Simulation summary

formula & symmetry & case & method & result \\
\hline
Ti$_3$CN$_2$ & P2$_1$/m & - & GGA-PBE & lattice constant a 5.242 Å; unit-cell parameter b 3.021 Å; unit cell dimension c 7.403 Å; crystal density 5.202 g/cm^3; ⟨d$_{NN}$⟩ 2.122 Å; lattice angle β of the conventional cell 90.00 ° \\
SeS2 & C2 & P1 order with 67% unlike pairs & PBE+D3(BJ) & lattice constant a 7.132 Å; unit-cell parameter b 4.289 Å; unit cell dimension c 4.660 Å; crystal density 3.343 g/cm^3; ⟨d$_{NN}$⟩ 2.134 Å \\
tantalum niobium carbide Ta$_8$Nb$_2$C$_5$ & C2/m & - & revPBE & DOS within ~0.4 eV of E$_F$ 0.308 states/eV per atom \\
strontium cadmium hafnium oxide SrCdHf$_2$O$_6$ & Fm$\bar{3}$m & - & GGA-PBEsol & crystal density 8.007 g/cm^3; ⟨d$_{NN}$⟩ 2.207 Å; lattice constant a 8.152 Å; average nearest-neighbor distance at the 12-coordinate Cd site 2.882 Å \\